First-principles data

[r²SCAN+rVV10] KHgBi in #187: calculated band gap = 0.0 eV
[r²SCAN] YZrNi2Ge4 in #71: mean atomic volume = 17 Å³ per atom
[r²SCAN] K3Na(SO4)2 in P-3m1: ion-clamped dielectric constant = 2.27, minimum optical vibrational frequency = 51 cm-1, max. Gamma-point phonon frequency (incl. LO/TO splitting) = 1245 cm-1, polar coupling factor 1/ε(∞) − 1/ε(0) = 0.304
[r²SCAN] SrLa2H4O2 in #139: maximum eigenvalue of the hole effective-mass tensor = 0.63 m₀, separation ΔE between the top valence band and the next lower band at the hole band edge = 1.56 eV, minimum energy separation to the next conduction band for states near the CBM = 0.11 eV, smallest separation ΔE_min to the next band for near-edge hole states = 1.39 eV